DFT results

* O vacancy with added NH near the interface of amorphous HfO<sub>2</sub> on amorphous In<sub>2</sub>O<sub>3</sub>, z = 0.0 Å into amorphous HfO<sub>2</sub>, with z = 0 at interface 1: r²SCAN (remark: one site in one model; one charge is only metastable; the glass itself may hold the carrier; the passivant doesn't stay bonded at the defect; the defect moves or rebonds away from this site; includes a wider rearrangement of the stack; its depth differs with its charge; the same calculation in HSE06 missed its lab check) transition level above valence band of amorphous In2O3 (+6/+5) -0.19 eV